PBEsol run on Au solute at the Σ5(310)[001] STGB in fcc Cu, 0.81 nm² per solute atom (remark: only its sign in r2SCAN was checked against measurements) finished: change in Griffith work of interfacial separation per solute atom (Rice-Wang, negative if embrittling), solute kept at the site where cleavage finds it = 0.15 eV
PBEsol run on P occupying an interfacial Si site in the coincidence-matched Si-terminated CoSi2(111)/β-Si3N4(0001) heterostructure, Γ = 1/0.49 atoms/nm², 4:1 interface supercell, twisted by 0°, Si3N4 lattice strained -1.2% and -1.2% (remark: the same calculation in r2SCAN missed its lab check; an idealized interface, with no sites tried inside the Si3N4; the fracture surfaces are metastable) finished: free-surface minus interface segregation energy per solute atom (Rice-Wang, negative = embrittling), with the solute on the CoSi2 fracture surface = -0.81 eV
r²SCAN run on Cl substituting for Ni at the coincidence interface of Pnma NiSi(010) with Ta-terminated WC-type TaN(0001), Γ = 1/1.42 atoms/nm², 5:19 interface supercell, twisted by 7.4°, TaN lattice strained 3.5% and -3% (remark: this method missed its lab check; an idealized interface, with no sites tried inside the TaN; the host has moments that may be an artifact; the conductor would break within itself first) finished: free-surface minus interface segregation energy per solute atom (Rice-Wang, negative = embrittling), with the solute on the NiSi fracture surface = -3.95 eV, solute-induced change in the work of separation per unit area, with the solute left on the NiSi fracture surface = -0.44 J/m2
RPBE run on P at the Σ5 (210)[001] symmetric tilt grain boundary in fcc Ir, one solute atom per 0.83 nm² (remark: only its sign in r2SCAN was checked against measurements; the fracture surfaces are metastable) finished: solute-induced change in the work of separation per solute atom in the Rice-Wang model, lowest-energy site on either fracture surface (negative = embrittling) = -1.84 eV
PBEsol run on substitutional S on Cu sites at the (101)[010] symmetric tilt grain boundary of θ-phase CuAl2, 0.92 nm² per solute atom (remark: not checked against measurements; a lower structure of the clean boundary exists) finished: solute-induced change in the work of separation per solute atom in the Rice-Wang model, lowest-energy site on either fracture surface (negative = embrittling) = -1.70 eV
RPBE run on W at the coincidence interface of Rh(111) with N-terminated TiN(111), one solute atom per 1.00 nm², matched at 16:13 surface cells, rotated by 13.9°, TiN strained by -0.4% and -0.4% (remark: the same calculation in r2SCAN missed its lab check; an idealized interface, with no sites tried inside the TiN) finished: free-surface minus interface segregation energy per solute atom (Rice-Wang, negative = embrittling), with the solute on the TiN fracture surface = 0.97 eV
RPBE run on F-doped (11-21)[1-100] symmetric tilt GB in hcp Ru, 0.84 nm² per solute atom (remark: only its sign in r2SCAN was checked against measurements) finished: solute-induced change in the work of separation per solute atom in the Rice-Wang model, lowest-energy site on either fracture surface (negative = embrittling) = -4.54 eV
PBEsol run on Mg solute at the Σ5(210)[001] STGB in bcc Mo, 0.89 nm² per solute atom (remark: only its sign in r2SCAN was checked against measurements) finished: solute-induced change in the work of separation per solute atom in the Rice-Wang model, lowest-energy site on either fracture surface (negative = embrittling) = -1.81 eV
PBEsol run on Pt-segregated Mo(001)/TiN(001) coincidence interface, Γ = 1/0.79 atoms/nm², 8:9 interface supercell, twisted by 45°, TiN lattice strained -0.7% and -0.7% (remark: the same calculation in r2SCAN missed its lab check; an idealized interface, with no sites tried inside the TiN) finished: free-surface minus interface segregation energy per solute atom (Rice-Wang, negative = embrittling), with the solute on the TiN fracture surface = 4.50 eV
r²SCAN run on S solute at the Cu(111)∥bcc-Ta(110) CSL interface, area per solute 0.78 nm², surface cell ratio 14:10, relative rotation 10.2°, residual Ta strain 3.1% / -2.7% (remark: this method missed its lab check; an idealized interface, with no sites tried inside the Ta; the conductor would break within itself first) finished: solute-induced change in the work of separation per solute atom in the Rice-Wang model, solute on the Ta side after fracture (negative = embrittling) = -2.96 eV, ΔW_sep (solute on the Ta fracture surface) = -0.61 J/m2
r²SCAN run on Mn_Mo at the (112)[1-10] symmetric tilt grain boundary in C11b MoSi2, 0.82 nm² per solute atom (remark: not checked against measurements) finished: solute-induced change in the work of separation per solute atom in the Rice-Wang model, lowest-energy site on either fracture surface (negative = embrittling) = -0.86 eV, W_sep(segregated) − W_sep(clean), solute at the lowest-energy site on either fracture surface = -0.17 J/m2, surface segregation energy from a substitutional site in bulk MoSi2, solute at its most stable site on either fracture surface (negative if bound) = -1.09 eV
PBEsol run on nitrogen interstitial at the Σ5 (310)[001] symmetric tilt GB in IrAl (CsCl structure type), 0.85 nm² per solute atom (remark: not checked against measurements) finished: solute-induced change in the work of separation per solute atom in the Rice-Wang model, lowest-energy site on either fracture surface (negative = embrittling) = -0.48 eV